Calculated properties

cyclic adsorbate cyclo[CH$_2$CH$_2$CH$_2$CH$_2$CH$_2$CH$_2$] on a Mo(110) slab; r²SCAN+rVV10//rev-vdW-DF2 (remark: the same calculation in rev-vdW-DF2 missed its lab check on binding energies); harmonic ΔG$_{ads}$ at 200 °C, 10 Pa 0.31 eV; harmonic ΔG$_{ads}$ at 300 °C, 10 Pa 0.54 eV; harmonic ΔG$_{ads}$ at 400 °C, 10 Pa 0.76 eV
Si-terminated C49-TiSi$_2$(021) slab (cell edges a < c < b) with adsorbed CH$_3$F; optB88-vdW//rev-vdW-DF2 (remark: the same calculation in rev-vdW-DF2 missed its lab check on binding energies); harmonic ΔG$_{ads}$ at 200 °C, 10 Pa 0.73 eV; harmonic ΔG$_{ads}$ at 300 °C, 10 Pa 0.91 eV; harmonic ΔG$_{ads}$ at 400 °C, 10 Pa 1.09 eV
MoOI on a tetragonal MoSi$_2$(110) surface terminated by both Mo and Si atoms; RPBE//rev-vdW-DF2 (remark: the same calculation in rev-vdW-DF2 missed its lab check on binding energies); harmonic ΔG$_{ads}$ at 200 °C, 10 Pa -2.71 eV; harmonic ΔG$_{ads}$ at 300 °C, 10 Pa -2.41 eV; harmonic ΔG$_{ads}$ at 400 °C, 10 Pa -2.11 eV
adsorbed N$_2$O on Rh(111); r²SCAN+rVV10//rev-vdW-DF2 (remark: the same calculation in rev-vdW-DF2 missed its lab check on binding energies; the slab's lower magnetic state isn't used); harmonic ΔG$_{ads}$ at 200 °C, 10 Pa 0.38 eV; harmonic ΔG$_{ads}$ at 300 °C, 10 Pa 0.62 eV; harmonic ΔG$_{ads}$ at 400 °C, 10 Pa 0.86 eV
adsorbed RuOF$_4$ on Ru(0001); r²SCAN+rVV10//rev-vdW-DF2 (remark: the same calculation in rev-vdW-DF2 missed its lab check on binding energies); harmonic ΔG$_{ads}$ at 200 °C, 10 Pa -4.07 eV; harmonic ΔG$_{ads}$ at 300 °C, 10 Pa -3.80 eV; harmonic ΔG$_{ads}$ at 400 °C, 10 Pa -3.53 eV
PH$_3$ on Al/Co-terminated CoAl(110); rev-vdW-DF2 (remark: this method missed its lab check on binding energies); harmonic ΔG$_{ads}$ at 200 °C, 10 Pa -0.50 eV; harmonic ΔG$_{ads}$ at 300 °C, 10 Pa -0.28 eV; harmonic ΔG$_{ads}$ at 400 °C, 10 Pa -0.05 eV